Computed values

With r2SCAN, we obtain for a Ga atom (bonded to 5 O; 3.40 Å from the defect) at interstitial H (charge -1; as a hydroxyl; nearest metals Ga at 2.4 Å, Zn at 2.5 Å, Zn at 2.5 Å, Zn at 2.9 Å and Ga at 3.1 Å) in reduced-density amorphous InGaZnO4 (ρ = 5.53 g cm⁻³) (remark: such values missed their lab check; a learned potential made the glass; it may ionize in a larger cell; metals trap two of the electrons, and in HSE06 such forms are almost never as stable as charge +1; includes a lasting rearrangement of the glass; the sign means little, as η is near 1) a quadrupole coupling C_Q of ⁷¹Ga of -14.2 MHz and a field-gradient asymmetry η of 0.96.
With r2SCAN ΔSCF on r2SCAN+rVV10 geometries, we obtain for a C atom (bonded to H and 2 C, and to 2 Mo of the surface; one of 2 alike) of intact adsorbed pyrrole on bare Mo(110) (coverage 0.89 per nm²) (remark: its lab check passed, but had no case like this) a core-level C 1s binding energy (from the Fermi level, calibrated to one measured line) of 284.25 eV.
Calculations on the transition state of the gas-phase reaction RuCp2 + C6H5OH → Ru(OC6H5)Cp + CpH (singlet path; second reactant: a molecular model of a phenolic hydroxyl; surface modeled: an oxidised carbon mask, or a resist) with ωB97X-D3(BJ) yield a Ru-C distance (breaking bond) of 2.18 Å, a Ru-C Mayer bond order (breaking bond) of 1.32, a H-O distance (breaking bond) of 1.27 Å, a H-O Mayer bond order (breaking bond) of 0.35, a Ru-O distance (forming bond) of 2.11 Å and a Ru-O Mayer bond order (forming bond) of 0.35.
Calculations on the chlorine interstitial in tetragonal perovskite BTO with DD-RSH-CAM (remark: the perfect host is probably unstable at 0 K; a lower state may be missing; the guest may have taken a host atom's site; this method missed its lab check) yield a highest stable charge of 1 e and a lowest stable charge of -1 e.
With HSE06 on r2SCAN geometries, we obtain for a Zn atom (bonded to 4 O; 2.56 Å from the defect) at an O vacancy holding two H (charge +2; as one H on metal and a hydroxyl; the missing O was bonded to 2 In and 1 Zn; nearest metals In at 2.0 Å, In at 2.1 Å, Zn at 2.3 Å, In at 3.2 Å and Zn at 3.3 Å) in amorphous mixed oxide of indium, gallium and zinc in the atomic proportions 5:1:3 (remark: such values missed their lab check; a learned potential made the glass; the sign means little, as η is near 1) a quadrupole coupling C_Q of ⁶⁷Zn of -22.7 MHz.
Calculations on the NH2NH adsorbate on Rh(211) with r2SCAN+rVV10//rev-vdW-DF2 (remark: the same calculation in rev-vdW-DF2 missed its lab check; the slab's lower magnetic state isn't used) yield a formation energy (against NH3(g) and H2(g)) of 0.29 eV.
With transition-state theory on rev-vdW-DF2//r2SCAN+rVV10, we obtain for the reaction N-H* + Ru(C6H6)(chd) → N-Ru(C6H6)(chd·H)* (Ru(C6H6)(chd) = (benzene)(1,3-cyclohexadiene)ruthenium) at a full inhibitor layer of acetic acid (bound by AcOH + NH2* → C2H3O2* + NH3; 4.3 per nm²), less one molecule per cell, on amorphous Si3N4 surface with 4.3 NH2 nm⁻² and 4.3 NH nm⁻² (1.16 nm² cell, gas at 10 Pa) (remark: not checked against measurements; a spectator ligand has slipped on or left its metal; its edge-sharing tetrahedra may be unusually reactive; one patch of a glass that a learned potential made; the slab has a lower form; with estimated vibrations) a Arrhenius activation energy of the reaction from the adsorbed state (250 °C) of 1.96 eV, a log10 of the rate constant of the reaction from the adsorbed state in s⁻¹ (250 °C) of -5.6, a log10 of the reverse rate constant in s⁻¹ (250 °C) of 7.6 and a log10 of the forward rate per site in s⁻¹, ignoring the reverse reaction (250 °C) of -13.5.
With transition-state theory on optB88-vdW//r2SCAN+rVV10, we obtain for the reaction O-H* + HfI4 → O-HfI3* + HI at a full inhibitor layer of bis(dimethylamino)dimethylsilane (bound by SiMe2(NMe2)2 + H* → SiC4H12N* + C2H7N; 1.7 per nm²) on amorphous HfO2 with 6.7 OH per nm² (1.19 nm² cell, gas at 10 Pa) (remark: not checked against measurements; an unconfirmed saddle; one patch of a glass that a learned potential made; other bonds change too; with estimated vibrations) a log10 of the reverse rate constant in s⁻¹ (250 °C) of -4.8 and a log10 of the reaction probability per collision (250 °C) of 0.0.
Calculations on aqueous Ga-N scission with NH3 as the etching species (Ga(OH)2(H2O)-NHGa(OH)2(H2O) cluster for GaN) (3 further explicit waters, etchant at 1 mol/L, a path on which the metal first binds the new group) with ωB97M-V/SMD//B3LYP-D4 (remark: this method missed its lab check; includes the metal's uptake of water; the metal may hold too few waters; forms with a further bridge, which can be much lower, were left out) yield an electronic energy of the reactant complex relative to the separated reactants of -102.0 kJ/mol, an electronic energy of the first transition state relative to the separated reactants (Ga-N forms) of -57.5 kJ/mol, an electronic energy of the intermediate relative to the separated reactants (with the bond whole and a new group other than water on the metal) of -97.1 kJ/mol, an electronic energy of the second transition state relative to the separated reactants (Ga-N breaks) of -42.3 kJ/mol and an electronic energy of the product complex relative to the separated reactants of -106.8 kJ/mol.
With PBEsol, we obtain for the 8-formula-unit CaTiO3 perovskite supercell with 2 La substituted for Ca and 2 Al for Ti (one quasi-random cell, stress-free, space group P1, pseudocubic axes a ≤ b ≤ c) (remark: not checked against measurements; the perovskite cell's tilts and polarity may come from its cation order; the cell is polar, so this may be a frozen ferroelectric's response; includes local shifts around the defects) an ionic polarization from formal charges of 5.9 μC/cm².
With TASK on r2SCAN+rVV10 geometries, we obtain for tetragonal (P4mm) PbTiO3(001) sandwiched between RuO2-terminated SrRuO3(001) electrodes under short-circuit conditions (17 cation planes thick, ending in PbO, at -1% biaxial strain, cubic perovskite SrRuO3 strained to fit the film, abrupt single-domain model) (remark: not checked against measurements; sensitive to spin; carriers spilled into the film in r2SCAN+rVV10, so barriers and fields reflect a pinned band edge, not the interface) an out-of-plane electric field in the film (negative if it opposes the polarization) of -5.2 MV/cm.
Calculations on the gas-phase DEA reaction IrClBr + e⁻ → IrBr⁻ + Cl with CCSD(T)//ωB97X-D3(BJ) (remark: not checked against measurements; a ground state's spin is unsure) yield a thermochemical threshold energy at 0 K of 1.86 eV.
Calculations on missing O atom with 2 F atoms added, near the boundary of amorphous SiO2 on amorphous InGaZnO4 (0.8 Å into the amorphous InGaZnO4 from interface 1) with TASK (remark: one site in one model; shallow levels aren't counted; includes a wider rearrangement of the stack) yield a stable charge with the Fermi level at the VBM of amorphous InGaZnO4 of 2 e and a stable charge with the Fermi level at the CBM of amorphous InGaZnO4 of 0.00 e.
Calculations on carbon substituting for oxygen in corundum-type gallium(III) oxide (in the growth that favours it most, with chemical potentials relative to the elements of 0 eV for C and -3.34 eV for O) with r2SCAN with HSE06 band edges (remark: an unsure finite-size correction; not checked against measurements) yield a formation energy with Fermi level at valence band top (charge +4) of -5.91 eV.
With HSE06-D3(BJ)//r2SCAN+rVV10 with a ωB97M-V cluster correction, we obtain for the reaction H* + H* → H2(g) (recombinative desorption) at the two atoms of one dimer (Ge-H and Ge-H) on H-covered Si(001)-2×1, with its top two layers of Ge (2.36 nm² cell) (remark: not checked against measurements; other bonds change too; the surface rearranged as it relaxed) a reaction energy (to the separated products) of 1.51 eV, a reaction energy (to the adsorbed products, before desorption) of 1.41 eV and a desorption energy of the gaseous product of 0.10 eV.
With r2SCAN, we obtain for WSi2 (space group I4/mmm) (C11b structure, in tension along [101], other stresses relaxed) a Young's modulus (at small strain) of 538 GPa.
With harmonic transition-state theory on RPBE//rev-vdW-DF2, we obtain for CH3CH2I(a) → CH2CH2I(a) + H(a) on the Cu(111) facet (remark: a reactant or product has no intact minimum; the reactant is unbound in this method, so this means little) a log10 of the forward rate constant in s⁻¹ (200 °C) of -3.8, a log10 of the forward rate constant in s⁻¹ (300 °C) of -0.9 and a log10 of the forward rate constant in s⁻¹ (400 °C) of 1.1.
With harmonic transition-state theory on RPBE//rev-vdW-DF2, we obtain for the surface reaction CHCHCHCHCHO* + O* ⟶ CHCHCCHCHO* + OH* on the Ru(0001) slab a log10 of the forward rate constant in s⁻¹ (200 °C, per site at unit coverages) of -1.4, a log10 of the forward rate constant in s⁻¹ (300 °C, per site at unit coverages) of 1.2, a log10 of the forward rate constant in s⁻¹ (400 °C, per site at unit coverages) of 3.0 and a log10 of the backward rate constant in s⁻¹ (300 °C, per site at unit coverages) of 3.9.
Calculations on initially bare Ni(100), after adsorbing 12.5 H per nm² (0.96 nm² cell) with r2SCAN+rVV10 yield a number of broken back bonds in the cell of 0.0.
With r2SCAN-D4/SMD//B3LYP-D4, we obtain for Sn-N scission by H3PO4 at an oxidized Sn nitride surface (aqueous, cluster model Sn(OH)3-NHSn(OH)3) (3 further explicit waters, etchant at 1 mol/L, a path on which the metal first binds the new group) (remark: this method missed its lab check; rough, as its top isn't a saddle; the metal has fewer neighbors than in many solids, so may react far more easily than its film; the metal may hold too few waters; ωB97M-V's barriers on metals are below measured ones; forms with a further bridge, which can be much lower, were left out) a Gibbs energy barrier at 25 °C (largest rise from the reactants or any minimum reached first) of 63.6 kJ/mol and a log10 of the Eyring rate per bond in s⁻¹ (25 °C, 1 mol/L of etchant) of 1.7.
Calculations on gaseous GaMe(OSiMe3)⁺ (singlet, cation of: methyl(trimethylsiloxo)gallium) with ωB97X-D3(BJ) yield a Ga-C distance (center to ligand) of 1.900 Å, a Ga-O distance of 1.662 Å and a C-Ga-O angle of 180 degrees.
Calculations on polar orthorhombic (Pca21) HfO2 with Sc on 6.25% of the cation sites and W on 3.12% of the cation sites (stress-free, one quasi-random Hf29Sc2WO64 cell) with r2SCAN+rVV10 (remark: not checked against measurements) yield a Hill bulk modulus of 219 GPa and a Hill shear modulus of 117 GPa.
With RPBE, we obtain for the C54 TiSi2(001) / CsCl-type RhAl(110) junction (listed from the bottom up, matched at 5:8 surface cells, strained by up to 1%, each crystal's close-packed rows turned from the last one's by 23°, with a the shortest axis and c the longest) (remark: the same calculation in r2SCAN missed its lab check; an idealized interface) a work of adhesion (between the lower TiSi2 and the upper RhAl) of 2.27 J/m².
With optB88-vdW//r2SCAN+rVV10, we obtain for (2,4-dimethylpentadienyl)(ethylcyclopentadienyl)ruthenium adsorbed on a full inhibitor layer of butanethiol (bound by BuSH → C4H9S* + ½ H2; 5.6 per nm²), less one molecule per cell, on bare TiN(100) (1.78 nm² cell) (remark: not checked against measurements; its electronic state is in doubt; the reference layer relaxed to a lower form) a molecular adsorption energy (negative if bound) of -0.76 eV.
With ωB97X-D3(BJ), we obtain for gaseous WCp(NO) (name: (cyclopentadienyl)(nitrosyl)tungsten) (remark: a ground state's spin is unsure) a shortest W-C distance (center to ligand) of 2.261 Å, a longest W-C distance (center to ligand) of 2.413 Å, a W-N distance of 1.787 Å and a Cp-W-N angle of 135 degrees.
Calculations on aluminum atom replacing tungsten in a free-standing 2H-WSe2 monolayer with r2SCAN+rVV10 + SOC (remark: such values missed their lab check) yield a transition level above valence band (+1/0) of -0.23 eV, a transition level below conduction band (+1/0) of 1.64 eV, a transition level relative to the vacuum level (+1/0) of -5.32 eV, a transition level above valence band (0/-1) of 0.70 eV, a transition level below conduction band (0/-1) of 0.71 eV and a transition level relative to the vacuum level (0/-1) of -4.39 eV.
With LAK ΔSCF on r2SCAN geometries, we obtain for an O atom (bonded to 3 Hf at 2.07 to 2.21 Å; 4.2 Å into the amorphous HfO2 from the electrode's outer plane) in a stack of amorphous HfO2 between TaN(001) electrodes (remark: atoms' shifts narrowly missed their lab check; one small model of the interface; the shift's zero is unsure by a few tenths of an eV) a core-level O 1s binding-energy shift (relative to the mean line 3 to 5.5 Å from the metal in the amorphous HfO2) of 0.09 eV.
With B3LYP-D4/C-PCM, we obtain for Si-H scission by F⁻(aq) (SiGe model cluster: Si(GeH3)2(SiH3)-H) (3 further explicit waters, etchant at 1 mol/L, associative path) (remark: this method missed its lab check) a Gibbs energy rise at 25 °C (between the two points that set ωB97M-V's barrier) of 136.6 kJ/mol.
With HSE06, we obtain for interstitial B in In3AlAs4 (space group P-43m) (an ordered alloy) a distance from the B atom to its nearest neighbour, As (charge +3) of 2.06 Å and a distance from the B atom to its nearest neighbour, As (charge +1) of 1.85 Å.
Calculations on dissociative electron ionisation of an isolated Rh(CO)(PF3) molecule into Rh(CO)⁺, neutral PF3 and 2 outgoing electrons with r2SCAN-D4//ωB97X-D3(BJ) (remark: not checked against measurements) yield a thermochemical threshold energy at 0 K of 9.78 eV.
With rev-vdW-DF2, we obtain for CCHCHCC adsorbed on the (010) surface of ScSi with mixed Sc/Si termination (lattice parameters c < a < b) (remark: this method missed its lab check) a formation energy (against CH4(g) and H2(g)) of 6.77 eV.
Calculations on (0001) cleavage of rhombohedral Al2O3 (aluminum oxide) (space group R-3c, No. 167) (corundum-type structure, cut between atomic planes 0.48 Å apart, with Al outermost on both sides) with r2SCAN yield a density of broken bonds of 30.6 per nm² and a longitudinal elastic stiffness along the plane's normal of 509 GPa.